DFT-PBE predicts that an isolated sheet of Pt4SeS3Te4 (remark: doubtful) has an electron affinity of 5.1 eV.
DFT-r2SCAN predicts that trigonal PbSnSSe (11-20) in #156 (4.1 Å film) has an electron affinity of 3.4 eV.
DFT-HSE06 gives an isolated sheet of rhombohedral SnSb2S2Te2 in #160 (2 layers) (remark: doubtful: the step to a band edge, which was taken from another method's bands, may not hold here) an electron affinity of 5.1 eV.
DFT-HSE06 gives a sheet of BAs an electron affinity of 4.0 eV.
DFT-PBEsol gives cubic tricesium hexafluoroaluminate (110) in #225 (13.0 Å film) an electron affinity of 1.4 eV.
revPBE predicts that rutile germanium oxide (100) in #136 (15.6 Å film) has an electron affinity of 6.4 eV.
In experiments on CdSe (hexagonal, P63mc), the electron affinity is 4.95 eV. DFT-HSE06 predicts that zinc-blende cadmium selenide (110) (6.6 Å film) has an electron affinity of 3.9 eV.
As measured, SnS2 (P-3m1) has an electron affinity of 4.16 eV (single crystal, 300 K, slight surface contamination, possible band bending, XPS and IPES). DFT-HSE06 gives an isolated sheet of 4H-tin(IV) sulfide (4 layers) an electron affinity of 5.1 eV.